Crystal; Symmetry; Method; Result
cubic Mg3MnNi2; Fd-3m; DFT-r2SCAN; "bare plasma frequency ωpl 3.86 eV; r.m.s. Fermi speed 3.87 ×10⁵ m/s; interconnect figure of merit ρλ 16.3 ×10⁻¹⁶ Ω m²; spin polarization of the current 73 %"
monoclinic BaCl8HfLi2; C2/m; r2SCAN+rVV10 shifted to the HSE06 gap; "energy at which direct absorption first reaches 1 per micrometre 5.19 eV; calculated blueshift of the absorption onset from the bandgap 0.39 eV; energy at which direct absorption first reaches 10 per micrometre 5.53 eV; α at 589 nm (direct transitions only) 0.00 per μm; η_max of an ideal 0.5 μm thick solar cell (direct transitions only) 0.0 %"
trigonal Cs3F9Hg2Li; P-3m1; DFT-r2SCAN; magnetic moment at the Hg site 0.16 μ_B
orthorhombic AgZn5; Amm2; DFT-r2SCAN; "interband part of Im ε(ω) at a photon energy of 3 eV 14; interband part of Im ε(ω) at a photon energy of 5 eV 2.0"
orthorhombic C3MnU2; Immm; DFT-r2SCAN; Fermi-level density of states g(EF) in the presence of SOC 0.76 per eV per atom
thortveitite-type cadmium diarsenate; -; r2SCAN shifted to the HSE06 gap; "RI (long-wavelength limit) 1.80; optical permittivity ε_opt 3.23; refractive index at 589 nm 1.83; birefringence in the long-wavelength limit 0.031; Δn(589 nm) 0.032; Abbe coefficient 38"
triclinic Br8Hg2KRu; P-1; r2SCAN+rVV10; "in-plane hole effective mass 1.9 m_0; valence-band density-of-states effective mass 3.5 m_0; effective density of states at the valence band edge at 300 K 1.7e+20 per cm³; energy separation to the next valence band of the same spin 0.35 eV; absolute VBM↑–VBM↓ separation 0.28 eV"
triclinic C6H8IN3O2; P-1; r2SCAN+rVV10 shifted to the HSE06 gap; "RI at 589 nm (34° from the c axis) 1.59; principal refractive index at 589 nm (23° from b) 1.98; refractive index at 589 nm in a direction 44° from the a axis 2.11"
hexagonal H9ReSr; P63/mmc; DFT-r2SCAN; "first-neighbor distance r(Re–H) 1.65 Å; first-neighbor distance r(Sr–H) 2.62 Å"
TiW6Cr; P4/mmm; DFT-r2SCAN; average volume per atom 15.3 Å³/atom
monoclinic AsClCo2O4; P21/m; r2SCAN+U; "first-neighbor distance r(As–O) 1.65 Å; first-neighbor distance r(Co–O) 1.94 Å; first-neighbor distance r(Co–Cl) 2.43 Å"
monoclinic B2Ba2MnO6; C2/m; r2SCAN+U; "ratio of bulk to shear moduli (K/G) 2.49; longitudinal wave velocity 5.14 km s⁻¹; transverse wave speed cT 2.63 km s⁻¹; Debye velocity 2.94 km s⁻¹; T_Debye 372 K; minimum lattice thermal conductivity 1.0 W/(m·K)"
tetragonal rubidium hexabromotellurate(IV); I4/m; r2SCAN+rVV10; DOS-weighted average of E − E_VBM over occupied Br 4p states -1.74 eV
monoclinic CuO6TeTi; C2/c; DFT-HSE06; "calculated minimum direct band gap 3.62 eV; calculated energy gap including spin-orbit interaction 3.46 eV"
orthorhombic NbPSc; Pnma; DFT-r2SCAN; "CIE 1976 lightness 76; a* coordinate in CIELAB color space 1; b* 5; CIELAB chroma C* 5"
Mg2Ge; P-62m; DFT-r2SCAN; "absorption cross section per unit volume of a small sphere in water from 400 to 700 nm 7.1 μm²/μm³; absorption cross section per unit volume of a small sphere in water from 700 to 1350 nm 2.6 μm²/μm³"